Calculated properties

Within PBEsol, AlGaInScAs4 (Pm, monoclinic) (external pressure of 1 GPa) is found to have an effective mass of electrons of 0.09 m_e.
InRbI4O12 (C2, monoclinic) was studied in GLLB-SC (remark: doubtful), where its effective mass of electrons equals 2.16 m_e.
Within HISS, C10H8N2S (P-1, triclinic) (external pressure of 1.5 GPa) is found to have an effective mass of electrons of 2.21 m_e.
Within SCAN, Mg3Cd2HgSe6 (P3m1) (at 2 GPa) is found to have an effective mass of electrons of 0.13 m_e.